First-principles data

| Crystal | Space group | System | Theory | Remark | Surface energy [J/m2] |
|---|---|---|---|---|---|
| ZrSi2 | Cmcm | (100) surface, 7.3 Å film | DFT-PBEsol | - | 2.16 |
| monoclinic Ag2HgSnS3Te | Cm | (010)-oriented surface, film 12.3 angstroms in thickness | DFT-PBEsol | - | 0.31 |
| rhombohedral RbSbTe2 | R3m | (11-20)-oriented surface, film 6.7 angstroms in thickness | DFT-r2SCAN | doubtful: it includes the strain energy of another functional's geometry | 0.30 |
| Sr3In4Al2 | C2/m | (010) surface, 9.7 Å film | MACE-MPA-0 (machine-learned potential) | - | 0.65 |
| Pb3SnSe3Te | P4mm | (110) surface, 12.6 Å film | HISS | doubtful: it includes the strain energy of another functional's geometry | 0.14 |
| rhombohedral CaHgBr2 | R-3m | (11-20)-oriented surface, film 14.5 angstroms in thickness | DFT-HSE06 | doubtful: it includes the strain energy of another functional's geometry | 0.25 |
| monoclinic RbAg3Te2 | C2/m | (110)-oriented surface, film 4.3 angstroms in thickness | DFT-r2SCAN | - | 0.32 |
| orthorhombic HfTa5Mn6 | Cmmm | (010)-oriented surface, film 19.4 angstroms in thickness | DFT-r2SCAN | doubtful: it includes the strain energy of another functional's geometry | 2.83 |
| trigonal HfWSi2C4 | P3m1 | (11-20)-oriented surface, film 8.0 angstroms in thickness | PET-MAD-S 1.6 (machine-learned potential) | - | 1.93 |
| orthorhombic La3AuAg3 | Imm2 | (100)-oriented surface, film 5.6 angstroms in thickness | DFT-PBEsol | - | 0.96 |
| cubic HfNH | F-43m | (110)-oriented surface, film 5.2 angstroms in thickness | PET-OMAD-S+D3(BJ) (machine-learned potential) | - | 2.30 |
| hexagonal ZrNbAlC | P-6m2 | (11-20)-oriented surface, film 4.8 angstroms in thickness | DFT-r2SCAN | - | 2.30 |
| Nb4Pt | C2/m | (100) surface, 6.6 Å film | DFT-r2SCAN | - | 3.39 |
| VMo2 | P21/m | (010) surface, 10.9 Å film | PET-OMAD-S (machine-learned potential) | - | 2.95 |
| monoclinic TaV2N | C2/m | (001)-oriented surface, film 11.2 angstroms in thickness | DFT-r2SCAN | doubtful | 3.47 |
| orthorhombic MoPt2 | Immm | (100)-oriented surface, film 8.2 angstroms in thickness | DFT-PBEsol | - | 2.77 |
| orthorhombic CuNiSbS3 | P212121 | (010)-oriented surface, film 7.4 angstroms in thickness | PET-OMat-S (machine-learned potential) | - | 0.49 |
| monoclinic Hf2Nb3C2N3 | C2/m | (100)-oriented surface, film 18.4 angstroms in thickness | DFT-PBEsol | - | 3.84 |
| hexagonal TiCoGe | P63mc | (10-10)-oriented surface, film 3.4 angstroms in thickness | DFT (LDA) | doubtful: it includes the strain energy of another functional's geometry | 2.94 |
| orthorhombic Ni2Zr2Ge3 | Cmcm | (110)-oriented surface, film 7.6 angstroms in thickness | DFT-HSE06 | doubtful: it includes the strain energy of another functional's geometry | 1.94 |
| tetragonal Ta8V | I4/mmm | (100)-oriented surface, film 9.7 angstroms in thickness | DFT-r2SCAN | - | 2.56 |
| monoclinic ScAgF4 | P21/c | (010)-oriented surface, film 12.9 angstroms in thickness | r2SCAN+D3(BJ) | doubtful: it includes the strain energy of another functional's geometry | 0.81 |
| Ta3WMo2 | P4/mmm | (101) surface, 9.1 Å film | rev-vdW-DF2 | doubtful: it includes the strain energy of another functional's geometry | 3.45 |
| tetragonal Sc5RuAl4 | P4/mmm | (110)-oriented surface, film 4.7 angstroms in thickness | DFT (LDA) | doubtful: it includes the strain energy of another functional's geometry | 1.75 |
| rhombohedral IrPtTe6 | R-3 | (11-20)-oriented surface, film 13.1 angstroms in thickness | DFT-PBEsol | - | 0.67 |
| full-Heusler MgPd2Sb | - | (110)-oriented surface, film 11.4 angstroms in thickness | PET-MAD-S 1.6 (machine-learned potential) | - | 0.77 |
| cubic K2GeF6 | Fm-3m | (111)-oriented surface, film 14.2 angstroms in thickness | DFT (LDA) | doubtful: it includes the strain energy of another functional's geometry | 0.20 |
| tetragonal AgCu | P4/nmm | (100)-oriented surface, film 8.5 angstroms in thickness | PET-MAD-S 1.6 (machine-learned potential) | - | 1.32 |
| orthorhombic BaNCOI | Pnma | (001)-oriented surface, film 5.9 angstroms in thickness | DFT-HSE06 | - | 0.19 |
| monoclinic ZrTi2Nb6 | C2/m | (010)-oriented surface, film 9.2 angstroms in thickness | AM05 | doubtful: it includes the strain energy of another functional's geometry | 2.17 |
| tetragonal Sc2PtSn | P4/mmm | (110)-oriented surface, film 6.9 angstroms in thickness | DFT-r2SCAN | - | 0.92 |
| hexagonal CoNiCu2 | P-6m2 | (11-20)-oriented surface, film 6.2 angstroms in thickness | DFT-r2SCAN | - | 2.17 |